Q: What does rev-vdW-DF2 give for CH3CH2OH adsorbed on Mo(110) precovered with 1.1 PhMe per nm² (periodic surface cell of 1.75 square nanometres)?
A: The net adsorbate charge (Bader partitioning of the electron density) is -0.08 e, the adsorption-induced work function change is -0.31 eV and the harmonic ν_max of the adsorbate is 3352 1/cm.